When Mg4H5F3 in No. 44 is calculated with PBE+D3(BJ), the cell volume per atom is 10.5 A^3/atom.
We ran HSE06@PBE on matlockite-type PbFI and found that its calculated minimum vertical band gap is 2.621 eV.
We ran GGA-PBE on cubic perovskite CsCaCl3 and found that its calculated energy gap is 5.32 eV.
When δ-TiH2 (at a pressure of 6 GPa) is calculated with GGA-PBEsol, the N(E) within ~0.2 eV of EF is 0.541 states/eV per atom, the average electron speed at the Fermi level is 2.001 10⁵ m/s, the Drude ħω_p (rms average over x, y and z) is 3.039 eV and the directionally averaged resistivity–mean free path product is 10.43 10⁻¹⁶ Ω m².